compound; symmetry; theory; shear modulus [GPa]; Young's modulus [GPa]
trigonal GaAlSi₂As₂; P3m1; DFT (r2SCAN); 52; 129
monoclinic Nb₁₀C₇; C2/m; DFT (r2SCAN); 137; 345
orthorhombic K₇Ba₅Cu₇O₁₂; Amm2; r2SCAN+U; 23; 59
orthorhombic TlGaO₂; P2₁2₁2₁; r2SCAN+rVV10; 26.4; 70.8
monoclinic Sm₃O₃(AsO₄); P2₁/c; DFT (r2SCAN); 56; 145
triclinic Mg₂Fe₃GeSi₂N₈; P1; DFT (r2SCAN); 84; 218
GeSeS; Pmm2; r2SCAN+rVV10; 14; 36
orthorhombic Sc₄SeS₃; Cmmm; DFT (r2SCAN); 56; 141
tetragonal Hf₂SnGeO₈; I4̄2m; DFT (r2SCAN); 66.4; 181
rhombohedral Ca₂Y₆SbSe₇; R3̄m; DFT (r2SCAN); 40; 102
hexagonal ScTa₂N₃; P6₃/mmc; DFT (r2SCAN); 224; 544
triclinic Cs₂CdTiMo₄O₁₆; P1̄; DFT (r2SCAN); 13; 28
monoclinic Mo₅C₂; C2/c; DFT (r2SCAN); 126; 332
rhombohedral CaGa₂As₂; R3̄m; r2SCAN+rVV10; 45; 109
NiMoO4; Cmcm; r2SCAN+U; 46; 114
cubic Hf₃TiO₈; P4̄3m; DFT (PBEsol); 54; 151
trigonal Ni₂MnS₃; P3̄m1; DFT (r2SCAN); 63; 156
trigonal Mn₄FeGe₃; P3̄1m; DFT (r2SCAN); 60; 152
cubic NiCuAl₂; Fm3̄m; r2SCAN+rVV10; 75; 194
monoclinic CaDy₃CrMn₃B₁₆; Pm; DFT (r2SCAN); 193; 429
trigonal YCuTe₂; P3m1; DFT (r2SCAN); 26; 68
Nb3VO5; P-1; r2SCAN+U; 62; 155
WB4; P63/mmc; DFT (r2SCAN); 229; 550
tetragonal K₂ZnV₂O₇; P4₂/mnm; r2SCAN+rVV10; 19; 49